First-principles data

At the r2SCAN+U level, Ba4ScMo3F20 (P-1) shows a volume of 19.4 Å³ per atom.

According to r2SCAN, AlMnIr2 (P4/mmm) has a volume of 13.7 Å³ per atom.